In experiments on KTaO3 (perovskite, Pm-3m), the band gap is 3.5 eV (approximate). HSE03 predicts that KTaO3 (#65) has a calculated electronic band gap of 3.40 eV.

optB86b-vdW predicts that SrZnInSi2 (#44) has a calculated electronic band gap of 0.00 eV.

PBEsol+DMFT predicts that Mo2Ir (#187) has a calculated electronic band gap of 0.00 eV.

TPSS gives Li5Ag (#189) a calculated electronic band gap of 0.00 eV.

DFT (LDA) predicts that RbSrAs (#129) has a calculated electronic band gap of 0.53 eV.

DFT-PBEsol gives SnAs3 (#25) a calculated electronic band gap of 0.00 eV.

hybrid DFT (HSE06) predicts that In3AlP3As (#38) (+2.4% (010) biaxial strain) has a calculated electronic band gap of 1.17 eV.

B3PW91 predicts that Al3BN3P (#156) (lattice fixed to that of Ga3BN3P) has a calculated electronic band gap of 2.51 eV.